DFT results

amorphous form of InGaZnO4, O atom (neighbours Zn at 1.99 Å (which has 5 O), In at 2.03 Å (5 O), In at 2.05 Å (5 O); 1.57 Å from the defect) at an O vacancy (charge +1; the missing O was bonded to 3 In and 1 Ga; nearest metals In at 2.0 Å, In at 2.1 Å, In at 2.4 Å, Ga at 2.4 Å and Ga at 2.9 Å); DFT (r2SCAN) (remark: a learned potential made the glass; this form is never the stable one in HSE06); net s spin on the atom (in its PAW sphere) 0.007 electrons; net p spin on the atom (in its PAW sphere) 0.058 electrons